Computed values

compound; symmetry; method; result
C32H30N4O4; P-1; r2SCAN+rVV10; "energy above hull 224 meV/atom; cohesive energy 5.05 eV/atom; density 1.34 g/cm³"
CaRuRhP2; I-4m2; r2SCAN; "unscreened plasma energy of free electrons 3.85 eV; least unscreened plasma energy over polarisations 3.59 eV; lowest plasmon 18.12 eV; sunlight absorbed by an opaque piece 48 %; daylight through a 10 nm film 26 %; width of hyperbolic range 0.00 eV"
SmRuGe; P4/nmm; r2SCAN; "electrons per atom (filled shells, Ge 4p) 2.9; band centre from the Fermi level (filled shells, Ge 4p) -3.07 eV"
RbK2PuO5; Immm; r2SCAN+U; formation energy -2.2 eV per atom